At the r2SCAN level, orthorhombic Yb2BeSi3 (ytterbium beryllium silicide) in Fmmm shows a calculated band gap of 0.00 eV.

According to HSE06, scheelite-type KTcO4 in I41/a has a calculated band gap of 4.77 eV.

At the HSE06 level, Ba2CmWO6 in C2/m shows a calculated band gap of 0.79 eV.

At the HSE06 level, orthorhombic CaMg3O4 (calcium magnesium oxide) in Pmmm shows a calculated band gap of 5.75 eV.